First-principles data

Formula & Space group & Case & Theory & Remark & Result \\
\hline
monoclinic ZrO$_2$ & - & nitrogen interstitial, O site (3 × Zr, 2.05–2.16 Å), q = -1 & r²SCAN & such values missed their lab check, which had only other elements & Zr 3d E$_B$(defective) − E$_B$(pristine) in the initial-state picture for an atom 2.1 Å from the defect centre -0.39 eV; initial-state Zr 3d core-level binding-energy shift relative to the perfect crystal (single atom 2.2 Å from the defect center, lower value of the 2 inequivalent sites at that distance) -0.32 eV; initial-state Zr 3d core-level binding energy shift relative to the pristine crystal for an atom 2.2 Å from the defect center (higher value of 2 inequivalent site types at that distance) -0.17 eV; Zr 3d E$_B$(defective) − E$_B$(pristine) in the initial-state picture for an atom 3.1 Å from the defect centre -0.11 eV \\
H-covered Si(111) with one adatom bound to each topmost Si & - & etch step (*Si)GeH(OH)2 → *Si(OH) + GeH(OH)(g) (GeH(OH) leaving), cell area 1.15 nm² & r2SCAN+rVV10 & - & change in outward dipole moment per cell from the initial surface to the transition state -0.05 e Å; Hirshfeld charge on the reacting Si atom at the transition state 0.07 e; Hirshfeld charge on the reacting Ge atom at the transition state 0.35 e; Hirshfeld charge on the reacting O atom at the transition state -0.24 e; change in outward dipole moment per cell after the reaction step and removal of any gaseous product, relative to the surface before the step 0.07 e Å \\
3C-SiC & - & carbon-site barium, q = +4, without phonon-carrier scattering & HSE06 (partly with r2SCAN force constants) + T-matrix and Boltzmann transport & the same calculation in r2SCAN missed its lab check on dopants that give free carriers; the defect's scattering is probably a little low; from a small supercell, whose images affect the defect strongly & defect density required to reduce the lattice thermal conductivity by 10% at room temperature 2.1e+18 cm^-3; defect density required to reduce the lattice thermal conductivity by 50% at room temperature 3e+19 cm^-3 \\
the reaction AlCpI* → AlI* + (Cp)* on Al/Co-terminated CoAl(110) & - & - & harmonic transition-state theory on optB88-vdW//rev-vdW-DF2 & the same calculation in rev-vdW-DF2 missed its lab check on barriers; the program warned about an electronic state & log₁₀ of the forward rate constant k$_f$ (s⁻¹) at 200 °C 7.7; log₁₀ of the forward rate constant k$_f$ (s⁻¹) at 300 °C 8.7; log₁₀ of the forward rate constant k$_f$ (s⁻¹) at 400 °C 9.4; log₁₀(k_−1/s⁻¹), reverse step, per site with θ = 1 for each reacting adsorbate, T = 300 °C 9.8 \\
TaF$_5$ on partially silylated alpha-cristobalite SiO$_2$(101) with 2.4 OSiMe3 and 2.4 OH per nm² & - & 0.61 intact molecules per nm² & rev-vdW-DF2//r2SCAN+rVV10 & not checked against measurements; distant slab atoms move, so it may depend on the cell's size; one of several forms of this termination; counts from the monomer, though the vapour can be largely dimers & adsorption energy (negative if bound) -0.94 eV \\
bare amorphous InGaZnO4 & - & surface Zn atom (bonded to 3 O, and to F of the adsorbate; 1.7 Å below the adsorbate-free surface's top heavy atom) beside reacted CF2 (split into CF (on Ga and O) and F (on Ga and Zn)), coverage 0.86 per nm² & HSE06 ΔSCF on r2SCAN+rVV10 geometries & its lab check passed, but had no case like this; one small patch, and a learned potential made the glass; other products may be lower & XPS chemical shift of Zn 2p3/2 from the substrate component 0.47 eV \\
SiCl* → Cl* + Si* on Si-terminated tetragonal WSi$_2$(112) & - & - & optB88-vdW//rev-vdW-DF2 & the same calculation in rev-vdW-DF2 missed its lab check & activation energy from the adsorbed reactant 0.35 eV \\
vapor-phase conversion of RhCl(CO)$_2$ into RhH(CH$_3$O)Cl(CO)$_2$ via CH$_3$OH oxidative addition & - & - & PW6B95-D3(BJ)//ωB97X-D3(BJ) & the same calculation in ωB97M-V missed its lab check on activation energies & enthalpic barrier at 298 K from infinitely separated reactants along the singlet reaction path 77.3 kJ mol⁻¹ \\
HF attack on a Ge(SiH$_3$)(OH)$_2$-SiH$_3$ cluster representing SiGe with Ge–Si bond rupture in aqueous medium & - & explicit solvation by 3 further H2O, 1 mol dm⁻³ etchant, direct mechanism involving no adduct, as an alternative to the lowest route found & ωB97M-V/C-PCM//B3LYP-D4 & this method missed its lab check; ωB97M-V's barriers for Ge and SiGe are far above those from measured etch rates & Gibbs free energy barrier at 25 °C (largest rise from the reactants or any preceding minimum) 157.5 kJ mol⁻¹ \\
HNMe2 adsorbed on amorphous HfO2 with 6.7 F per nm² & - & 0.84 intact molecules per nm² & r2SCAN+rVV10 & one small patch, and a learned potential made the glass; the surface is metastable, as it has a lower form; a bond of the surface opens & surface deformation energy 0.30 eV; deformation energy of the adsorbate 0.06 eV; E$_{int}$ between the deformed adsorbate and surface -2.15 eV; nonlocal dispersion contribution to the adsorption energy -0.27 eV \\
bixbyite In2O3 & Ia-3 & interstitial La, in the lowest form on its migration path & HSE & not checked against measurements & lowest principal value of the elastic dipole tensor for q = +3, E$_F$ = E$_{VBM}$ (positive = expansive) 22.8 eV; elastic dipole tensor, middle principal component, q = +3, E$_F$ at VBM, positive if the defect expands the lattice 23.4 eV; highest elastic dipole principal value for the defect with charge +3, Fermi level at the top of the valence band (expansion positive) 23.4 eV \\
amorphous In-Ga-Zn oxide (In:Ga:Zn = 1:4:1) & - & Ga atom (bonded to 3 O and 1 H; to 4 O without the defect; 1.66 Å from the defect) at an O vacancy holding one H (charge +1; as H on metal; the missing O was bonded to 1 In and 2 Ga; nearest metals Ga at 1.7 Å, Ga at 1.9 Å, In at 2.2 Å, Ga at 3.4 Å and In at 3.4 Å) & HSE06 on r2SCAN geometries & such values missed their lab check; a learned potential made the glass & ⁷¹Ga quadrupolar coupling constant C_Q -28.1 MHz \\
reaction Si(CH3)3(N(C(CH3)(NCH3))(CH3))* → Me-amd* + Si(CH3)3* on Ru(0001) & - & Me-amd: N,N'-dimethylacetamidinate & rev-vdW-DF2 & this method missed its lab check & activation energy from the adsorbed reactant 0.74 eV; apparent activation barrier, referenced to the gas-phase reactant -1.32 eV \\
gas-phase dissociative ionization e⁻ + SiH2(NEt2) → SiH(NEt2) + H⁺ + 2 e⁻ & - & - & ωB97M-V//ωB97X-D3(BJ) & not checked against measurements & thermochemical threshold E$_{th}$(0 K) 15.48 eV \\
Ge–Ge bond scission in Ge(SiH$_3$)$_2$(OH)-GeH$_3$ (SiGe cluster model) by aqueous F⁻ & - & 3 additional explicit water molecules, 1 M etchant, direct pathway without adduct formation & LC-ωPBE-D3(BJ)/SMD//B3LYP-D4 & this method missed its lab check & Gibbs free energy of association of the separated reactants into the reactant complex at 25 °C 28.8 kJ mol⁻¹; relative Gibbs energy ΔG of the intermediate (bond cleaved, incoming group bound to the central atom, 25 °C, separated reactants as zero) 132.4 kJ mol⁻¹; G(TS2) − G(separated reactants) for H transfer at 25 °C 145.5 kJ mol⁻¹; relative free energy of the product complex (PC) at 25 °C, with the sum of the isolated reactants set to zero 45.5 kJ mol⁻¹ \\
oxygen interstitial defect in amorphous In-Ga-Zn oxide of metal composition In:Ga:Zn = 4:1:1 & - & site relaxing to a peroxide at q = 0, first O: d(O–In) = 2.16, 2.18 Å, second O: d(O–Zn) = 2.07 Å, d(O–In) = 2.32, 2.40 Å & r²SCAN & a learned potential made the glass; not checked against measurements, and a related check on crystals missed; one site in one model & (0/2-) defect level above the top of the valence band 0.55 eV \\
MoO(NH$_3$)Cl$_2$_ads → MoOCl$_2$_ads + NH$_3$_ads on Mo$_2$N(001) (β phase, Mo/N surface termination) & - & - & harmonic transition-state theory on rev-vdW-DF2 & this method missed its lab check on barriers & log₁₀ of the forward rate constant k$_f$ (s⁻¹) at 200 °C 6.4; log₁₀ of the forward rate constant k$_f$ (s⁻¹) at 300 °C 7.4; log₁₀ of the forward rate constant k$_f$ (s⁻¹) at 400 °C 8.1 \\
clean W(110) & - & reaction Mo(NtBu)2(NMe2)2 → Mo(NtBu)2(NMe2)* + NMe2* (Mo(NtBu)2(NMe2)2 = bis(tert-butylimido)bis(dimethylamido)molybdenum) at a full inhibitor layer of (dimethylamino)trimethylsilane (bound by SiMe3(NMe2) → SiC5H14N* + ½ H2; 2.0 per nm²), surface cell area 1.48 nm² & optB88-vdW//r2SCAN+rVV10 & not checked against measurements; an unconfirmed saddle; the inhibitors move aside, over an unknown barrier & TS energy relative to separated reactants 1.65 eV; E$_{TS}$(inhibited) − E$_{TS}$(uninhibited), each at its best site 6.44 eV \\
gaseous c-C6H12 & - & name: cyclohexane & ωB97X-D3(BJ) & - & Hirshfeld charge per CH$_2$ group 0.00 e \\
selenium adatom on free-standing single-layer 1T-HfSe$_2$ & - & - & dielectric-dependent range-separated hybrid r2SCAN & one charge is never the lowest in HSE06 (negative U); a charge is only barely stable; such values missed their lab check & (2+/+) defect level above the top of the valence band 0.12 eV; (2+/+) defect level below the bottom of the conduction band 1.94 eV; vacuum-aligned ε(+2/+1) -6.37 eV \\
gas-phase dissociative electron attachment e⁻ + AlMe3 → AlMe2 + CH3⁻ & - & - & ωB97M-V//ωB97X-D3(BJ) & not checked against measurements & thermochemical threshold E$_{th}$(0 K) 3.58 eV \\
the gas-phase dissociative electron attachment e⁻ + c-C4H7F → C4H6F (SMILES F[C]1CCC1) + H⁻ & - & parent molecule: fluorocyclobutane & ωB97M-V//ωB97X-D3(BJ) & not checked against measurements & thermochemical threshold E$_{th}$(0 K) 3.45 eV \\
Ti(OH)$_4$(H$_2$O)$_2$ + NH$_3$ = Ti(NH$_3$)(OH)$_4$ + 2 H$_2$O (aqueous) & - & - & ωB97M-V/SMD//B3LYP-D4 with 12 explicit outer waters & not checked against measurements, and ωB97M-V/SMD's mean absolute error on binding constants is 1.8 log units & base-10 logarithm of the equilibrium constant at 25 °C 3.4; Δ$_r$G° at 25 °C -19.6 kJ mol⁻¹ \\
dangling bond on an As atom back-bonded to two Ga atoms close to the As-terminated GaAs(001)/Al$_2$O$_3$ interface & - & 0.7 Å into the GaAs from interface 1, the upper As-terminated (001) face of GaAs against Al2O3, total charge 0, reaction: As-H → bare As + H in a nearby bond & RPBE & one path at one site in one model; the bonds that change differ from those named; not checked against measurements & activation barrier in the forward direction 1.46 eV; E$_{TS}$ − E$_{FS}$ 0.44 eV; reaction energy 1.02 eV \\
polar orthorhombic (Pca21) Hf0.5Zr0.5O2 with Sn on 6.25% of the cation sites and uncompensated vacancies on 3.12% of the O sites & - & stress-free, one quasi-random Hf15Zr15Sn2O62 cell & LDA & not checked against measurements & bulk modulus (Voigt–Reuss–Hill average) 200 GPa; polycrystalline shear modulus in the Hill approximation 102 GPa \\
Pt2Si & I4/mmm & in tension along [110], other stresses relaxed & GGA-PBEsol & - & true tensile stress at 1% strain 3.13 GPa; true tensile stress at 1.38% strain 4.32 GPa; true tensile stress at 1.75% strain 5.36 GPa; true tensile stress at 2.1% strain 5.88 GPa; true tensile stress at 2.3% strain 5.76 GPa; true tensile stress at 2.5% strain 5.28 GPa \\
gas-phase reaction Zn(CH2Ph)Cl → ZnCl + CH2Ph & - & - & a collision-limit estimate on PBE0-D3(BJ) & not checked against measurements & log₁₀ of the upper-bound high-pressure-limit rate coefficient in s⁻¹ at 200 °C -8.5; log₁₀ of the upper-bound high-pressure-limit rate coefficient in s⁻¹ at 300 °C -3.8; log₁₀ of the upper-bound high-pressure-limit rate coefficient in s⁻¹ at 400 °C -0.5 \\
the gas-phase reaction CH3C(O)OH + Si(OH)3(Si(OH)3) → SiH(OH)3 + Si(OH)3(OC(O)(CH3)) & - & second reactant: a molecular model of an oxygen vacancy, which is an Si-Si bond; surface modeled: silica & r2SCAN-D4//ωB97X-D3(BJ) & not checked against measurements & 298 K reaction enthalpy -133.2 kJ mol⁻¹ \\
β-Si$_3$N$_4$ & P6$_3$/m, #176 & hydrogen interstitial adjacent to silicon-site carbon, charge -1, Cs symmetry, local vibrational mode: the highest of 4 found about its light atoms, mainly a stretch of C-H & r²SCAN & the defect has a further local mode, which wasn't calculated & fractional contribution of the defect's hydrogen atom to the kinetic energy of the mode 0.92; fractional contribution of the defect's carbon atom to the kinetic energy of the mode 0.08; inclination to the c axis of the motion of the hydrogen atom in the defect 90 deg \\
wurtzite Al0.83Sc0.17N with Gd on 4.17% of the cation sites & - & stress-free, one quasi-random Al38Sc8Gd2N48 cell, uniform polarization reversal through the layered hexagonal structure & GGA-PBEsol & - & spontaneous polarization P$_s$ (half the switched charge along c) 119.6 μC/cm2 \\
wurtzite AlN with Zn on 8.33% of the cation sites and Si on 8.33% of the cation sites & - & (0001) film at -1% biaxial strain, one quasi-random Al40Zn4Si4N48 cell, lowest unconstrained path found for polarization reversal in 48 formula units & LDA & not checked against measurements & ΔE$_{sw}$ (switching barrier) 95.2 meV per formula unit \\
[Cu(C$_6$H$_5$O$_2$)(H$_2$O)$_3$]⁺ cation in water & - & square pyramidal, doublet, ligand bound by 1 phenolic O and 1 phenolic OH, protonated at coordinated phenolic O; ligand, in any protonation state: catecholate & B3LYP-D4/C-PCM with 12 explicit outer waters & a structure keeps a stray imaginary mode & mean bond length from Cu to the ligand's phenolic O 1.956 Å; mean bond length from Cu to the ligand's phenolic OH 2.026 Å; mean Cu–O(H2O) bond length 2.096 angstrom; number of hydrogen bonds donated to outer-sphere water molecules 7; no. of H-bonds accepted from outer H₂O 3 \\